Simulation summary

crystal, symmetry, system, theory, remark, specific surface energy [J/m2]
rhombohedral Na2Hg3Ge2(11-20) slab, "R-3m, rhombohedral", -, r2SCAN, -, 0.25
orthorhombic ordered Hg0.5Cd0.5O(121) slab, "Pnnm, orthorhombic", -, r²SCAN+rVV10, -, 0.85
tetragonal SrCe2Se4(301) slab, "I-42d, tetragonal", -, r2SCAN, may be polar, 0.68
tetragonal LiCa4AuSi2(301) slab, "I4/mcm, tetragonal", -, r2SCAN, -, 0.79
tetragonal Mn2Ti7Nb2N9(112) slab, "I4/mmm, tetragonal", -, r2SCAN, -, 1.54
monoclinic LaTh2Sb3Te(010) slab, "Cc, monoclinic", -, r²SCAN+rVV10, -, 1.04
NbMoFeRu3ZnSn, P4/nmm, (101) surface, PBEsol, -, 2.51
YNb2Al4, I4/mmm, (301) surface, r2SCAN, -, 1.87
rhombohedral Y6ZrO12(0001) slab, "R-3, rhombohedral", -, r2SCAN, may be polar, 0.87
triclinic LiLa4MoRe2O12(1-12) slab, "P-1, triclinic", -, r2SCAN, -, 1.29
HfZn, Pm-3m, (310) surface, r2SCAN, -, 2.14
Rb3OI, Pm-3m, (110) surface, r2SCAN, -, 0.25